| Compound | Space group | Theory | Formation energy [eV per atom] |
|---|---|---|---|
| Cs5BaTaP4 | Cc | r²SCAN+rVV10 | -0.76 |